Simulation summary

Formula; System; Theory; Shortest bond length Ti-C [Å]; Longest bond length Ti-C [Å]
pristine TiC (100) facet; "surface Ti atom (bonded to 6 C; 2.2 Å below the surface's top heavy atom; one of 13 alike)"; r2SCAN+rVV10; 2.14; 2.20